Simulation summary

CaZn₂O₃ (space group P6₃mc)
functional: LDA
remark: doubtful: it includes the strain energy of another functional's geometry
heat of formation: -2.19 eV/atom